Computed values

We ran HSE06 ΔSCF on r2SCAN+rVV10 geometries on a surface O atom (bonded to Si, and to Si of the adsorbate; 0.4 Å below the adsorbate-free surface's top heavy atom) beside the adsorbed product of the step O-SiHMe(OEt)* + H2O → O-SiHMe(OH)* + EtOH (earlier: SiHMe(OEt)2 binds at O-H and loses OEt as EtOH) on amorphous SiO2 with 4.1 OH per nm² (coverage 0.69 per nm²) (remark: its lab check passed, but had no case like this; one small patch, and a learned potential made the glass; the surface is metastable, as it has a lower form; the product may have lower forms) and found that its O 1s binding energy (referenced to the vacuum level of the adsorbate-free surface, calibrated to one measured line) is 537.92 eV and its O 1s CLS relative to the substrate component is -0.25 eV.
When vacancy-assisted K migration in niobium trialuminide (NbAl₃) (I4/mmm, #139) (substitutional on the Al site, paired with V_Al) is calculated with optB86b-vdW on r2SCAN geometries (remark: not checked against measurements), the binding energy of the solute–vacancy pair (positive values mean binding) is 0.33 eV.
When AlInS₂Se in a single α-In₂Se₃-type layer with bottom-up stacking S, Al, Se, In, S (polarization-flipped form with the fourfold metal on top, at the lattice of the polar form with the fourfold metal at the bottom) is calculated with HSE06 on r2SCAN+rVV10 geometries (remark: not checked against measurements), the theoretical VBM–CBM gap is 2.24 eV.
We ran r2SCAN+rVV10 on the etch step (*Ge)GeCl3 → *GeCl + GeCl2(g) (GeCl2 leaving; once the site has reacted with 2 HCl) on Cl-covered Si₀.₅Ge₀.₅(100) surface (2×1, 1 Cl on each dimer atom) (at the Ge initially bonded to Cl at 2.15, 2.15 and 2.16 Å and to Ge at 2.49 Å, breaking its 2.15 Å and 2.49 Å bonds, 1.22 nm² cell) (remark: includes the strain of a crowded layer; one random arrangement of the alloy) and found that its Ge-Cl distance at the transition state (a bond that the reaction forms) is 2.47 Å, its germanium–chlorine separation in the transition state for the bond that breaks is 2.52 angstrom and its TS bond distance of the Ge–Ge bond cleaved in the reaction is 2.91 angstrom.
We ran r²SCAN on Ge on Ti's site in Ti5Si3 (P63/mcm) (the lowest of the inequivalent sites) (remark: not checked against measurements) and found that its heat of solution of germanium (references: bulk Ge and bulk Ti) is 2.35 eV.
When a perfect crystal of bcc Mo (pulled normal to (332) at 0 K with the lateral lattice held and no shear, in its smallest cell, which allows no slip, tension positive) is calculated with RPBE, the normal stress σ_n (ε = 18%) is 35.0 GPa, the normal stress σ_n (ε = 21%) is 37.1 GPa, the normal stress σ_n (ε = 24%) is 38.7 GPa, the normal stress σ_n (ε = 27%) is 39.9 GPa, the normal stress σ_n (ε = 30%) is 40.6 GPa and the normal stress σ_n (ε = 33%) is 40.8 GPa.
We ran r²SCAN on a Ga atom (bonded to 4 O; to 5 O without the defect; 3.34 Å from the defect) at interstitial H (charge -1; as a hydroxyl; nearest metals Ga at 2.3 Å, Ga at 2.6 Å, In at 2.7 Å, Ga at 2.8 Å and Ga at 3.1 Å) in amorphous indium gallium oxide with an atomic In:Ga ratio of 1:5 (remark: such values missed their lab check; a learned potential made the glass; metals trap two of the electrons, and in HSE06 such forms are almost never as stable as charge +1) and found that its ⁷¹Ga C_Q is 26.2 MHz and its asymmetry parameter η of the electric field gradient tensor is 0.55.
We ran HSE06 on N on O's site with added F near the interface of amorphous HfO2 on amorphous In2O3 (2.3 Å into the amorphous In2O3 from interface 1) (remark: one site in one model; includes a wider rearrangement of the stack; its depth differs with its charge; not checked against measurements) and found that its E_bind of F (isolated-atom reference, positive = stable against loss of the atom), same charge +5 with and without the atom is 3.74 eV.
We ran rev-vdW-DF2 on an antiparallel bilayer of GaSe-type AlTe sliding from AbbA BaaB to AbbA CbbC stacking (sites lettered from the bottom, anions in capitals) (remark: not checked against measurements) and found that its lattice parameter fixed to that of the isolated monolayer is 4.087 angstrom.
We ran HSE06 on r2SCAN geometries on an O atom (bonded to 2 In and 2 Zn; 3.48 Å from the defect) at an O vacancy holding one H (charge -1; as H on metal; the missing O was bonded to 2 In and 2 Zn; nearest metals Zn at 1.8 Å, In at 1.9 Å, In at 1.9 Å, Zn at 2.5 Å and Zn at 3.1 Å) in amorphous phase of In-Ga-Zn-O with 5:1:6 cation stoichiometry (remark: such values missed their lab check; a learned potential made the glass; the structure isn't a minimum in HSE06; metals trap two of the electrons, and in HSE06 such forms are almost never as stable as charge +1) and found that its ¹⁷O quadrupole coupling constant (C_Q) is 3.09 MHz.
We ran r²SCAN on MgZnO2 (Pmc21) with Si on 3.12% of the Mg sites (6.6×10²⁰ cm⁻³) (ordered alloy, periodic array of neutral dopants, at the undoped r2SCAN lattice, no spin-orbit coupling) (remark: not checked against measurements) and found that its rms electron–impurity matrix element times supercell volume at momentum transfer 0.56 Å⁻¹, 0.78 eV from the band edge is 100 eV Å³.
When gaseous Co(EtCp)2 is calculated with ωB97M-V//ωB97X-D3(BJ), the 2S+1 (ground state) is 2.
We ran optB88-vdW on rev-vdW-DF2 geometries on an ordered monolayer of the phosphonic acid C18H39O3P (R-PO(OH)2 → RPO3* + H2, R = octadecyl) on pristine Al(111) (Γ = 4.15 molecules nm⁻², 2/cell) (remark: not checked against measurements; a thicker slab binds a little more weakly) and found that its reaction energy per molecule relative to the uncoated surface and gas-phase molecules (negative = favorable) is -5.49 eV.
We ran r2SCAN on HSE06 geometries on an Oᵢ-Y_{Al} pair in sapphire (alumina) (charge +2, spin 1, about C1 symmetry, nucleus: O with 3 Al at 1.80 to 1.89 Å and 1 Y at 2.21 Å, 2.16 Å from the atom with the most spin) and found that its ¹⁷O quadrupole coupling constant is 2.95 MHz and its spin-up minus spin-down electron count in the atom's Voronoi cell is 0.226 electrons.
When an O atom (bonded to 4 Zn at 1.95 to 2.06 Å) in amorphous gallium zinc oxide with an atomic Ga:Zn ratio of 1:1 (quenched structure 7, no defects) is calculated with r²SCAN (remark: such values missed their lab check; a learned potential made the glass), the ¹⁷O quadrupole coupling constant (C_Q) is -1.40 MHz and the asymmetry parameter η of the electric field gradient tensor is 0.84.
We ran r2SCAN+rVV10 on the band of the N-H stretch of weakly hydrogen-bonded NH bonded to three Ga (one mode per cell) at the reacting site before the step N-H* + HfCl4 → N-HfCl3* + HCl on saturated GaN(101̄0) with one Ga–NH₂ bond per topmost Ga and one N–H bond per topmost N (in-plane cell area of 1.0 nm²) (remark: rough for a hydrogen-bonded group) and found that its anharmonic wavenumber ν̃_anh (Morse approximation) is 3158 cm-1.